{"compound": "CaLaAlSi", "space_group": "Amm2", "method": "WC", "density of states within about 0.4 eV of the Fermi level [states/eV per atom]": 0.616}
{"compound": "tetragonal Ta3W2Cu", "space_group": "P4/mmm, tetragonal", "method": "PBEsol", "density of states within about 0.4 eV of the Fermi level [states/eV per atom]": 0.817}
{"compound": "rhombohedral Ge3Sc2Se2Te4", "space_group": "R3m, rhombohedral", "method": "optPBE-vdW", "density of states within about 0.4 eV of the Fermi level [states/eV per atom]": 0.223}
{"compound": "RuRh2In3", "space_group": "P4/mmm", "method": "LDA", "density of states within about 0.4 eV of the Fermi level [states/eV per atom]": 0.465}
{"compound": "anti-CdI2-type tantalum hemicarbide", "method": "HSE06", "density of states within about 0.4 eV of the Fermi level [states/eV per atom]": 0.202}
{"compound": "Sn3PbGe4Si4", "space_group": "P1", "method": "PBEsol", "density of states within about 0.4 eV of the Fermi level [states/eV per atom]": 0.092, "shear modulus (Hill average) [GPa]": 36.45, "Young's modulus (Hill average) [GPa]": 91.08, "highest zone-centre vibration of the computed cell [cm⁻¹]": 416.2, "energy of mixing from SnGeSi and PbGeSi in the C2/m structure [meV/atom]": 3.936, "Poisson's ratio (Hill average)": 0.249}
{"compound": "monoclinic Mg2NbO3", "space_group": "C2/m, monoclinic", "system": "on the lattice of Mg2VO3", "method": "vdW-DF-cx+U", "density of states within about 0.4 eV of the Fermi level [states/eV per atom]": 0.161}
{"compound": "B2 CoHf", "space_group": "Pm-3m, cubic", "method": "PBEsol", "density of states within about 0.4 eV of the Fermi level [states/eV per atom]": 0.976, "spin polarisation near the Fermi level [%]": -5.83, "highest zone-centre vibration of the computed cell [cm⁻¹]": 175.4, "largest spin moment on one atom [μB]": 0.515}
{"compound": "Y3Cu2PdIn3", "space_group": "P-62m", "method": "r2SCAN+D3(BJ)", "density of states within about 0.4 eV of the Fermi level [states/eV per atom]": 0.526}
{"compound": "monoclinic Ge2Se", "space_group": "P21/m, monoclinic", "method": "LDA", "density of states within about 0.4 eV of the Fermi level [states/eV per atom]": 0.115}
{"compound": "TiNb2", "space_group": "P63/mmc", "method": "MS-PBEl", "density of states within about 0.4 eV of the Fermi level [states/eV per atom]": 1.165}
{"compound": "ZrGe5Ta2C2", "space_group": "I4/mmm", "method": "HSE06", "density of states within about 0.4 eV of the Fermi level [states/eV per atom]": 0.577, "highest zone-centre vibration of the computed cell [cm⁻¹]": 983.6}